{"formula": "SrNiGe2", "sg": "Cmmm", "case": "(1 0 0) facet, film 10.3 angstroms in thickness", "xc": "SG4", "density of states within about 0.2 eV of the Fermi level [states/eV per atom]": 0.582}
{"formula": "BaAlSiF", "sg": "P4/nmm", "case": "neutral barium monovacancy (VBa), simulation box of 32 atoms", "xc": "HISS", "calculated gap between filled and empty levels [eV]": 0.000}
{"formula": "MoPd6Zn", "sg": "P4/mmm", "case": "neutral Zn-on-Mo antisite, 32-atom cell", "xc": "HSE12", "density of states within about 0.4 eV of the Fermi level [states/eV per atom]": 0.330}
{"formula": "VWMoGe6", "sg": "Fmm2", "case": "(1 0 0) facet, film 4.6 angstroms in thickness", "xc": "PBEsol", "density of states within about 0.2 eV of the Fermi level [states/eV per atom]": 0.695}